Crystal  Symmetry  Case  Method  Result
HfCo4Al3  P4/mmm  neutral missing aluminum atom (VAl) (site 3 of 3), 32-atom cell  PBEsol  density of states within about 0.4 eV of the Fermi level 0.568 states/eV per atom; net spin moment of the cell 0.000 μB; largest spin moment on one atom 0.000 μB
TiMo2Si2C5  R3m  substitutional indium on the titanium site (InTi), 1 in 4  r2SCAN+SOC  density of states within about 0.4 eV of the Fermi level 0.351 states/eV per atom
TiCo4Pt  F-43m  -  LDA  density of states within about 0.4 eV of the Fermi level 1.425 states/eV per atom; spin polarisation near the Fermi level -57.12 %; largest spin moment on one atom 1.376 μB
Ru3NiAl4  I4/mmm  neutral ruthenium-on-nickel antisite defect (RuNi), 32-atom cell  MS-PBEl  density of states within about 0.4 eV of the Fermi level 0.519 states/eV per atom
ordered Mg0.625Zn0.375  P63/mcm  substitutional gold on the magnesium site (AuMg) (8-fold site), 1 in 20  HISS  density of states within about 0.4 eV of the Fermi level 0.269 states/eV per atom
Zr5AlC2  P-6m2  substitutional lead on the aluminum site (PbAl), 1 in 4  PBEsol  density of states within about 0.4 eV of the Fermi level 0.556 states/eV per atom
Li2WF6  P-31m  neutral missing fluorine atom (VF), 27-atom cell  r2SCAN  density of states within about 0.4 eV of the Fermi level 0.820 states/eV per atom
Nb5S2  I4/mmm  neutral oxygen interstitial defect (O_i), 35-atom cell  HISS  density of states within about 0.4 eV of the Fermi level 0.451 states/eV per atom
TiNb2Ge6  C222  -  OFR2  density of states within about 0.4 eV of the Fermi level 0.331 states/eV per atom
awaruite (Ni3Fe)  -  substitutional niobium on the nickel site (NbNi), 1 in 24  r2SCAN  density of states within about 0.4 eV of the Fermi level 0.648 states/eV per atom; spin polarisation near the Fermi level -56.94 %; net spin moment of the cell 39.67 μB; largest spin moment on one atom 3.197 μB
Zr2NbCN2  I4/mmm  neutral missing zirconium atom (VZr), 30-atom cell  r2SCAN+SOC  density of states within about 0.4 eV of the Fermi level 0.237 states/eV per atom
Os2B3  P63/mmc  substitutional molybdenum on the osmium site (MoOs), 1 in 16  BEEF-vdW  density of states within about 0.4 eV of the Fermi level 0.190 states/eV per atom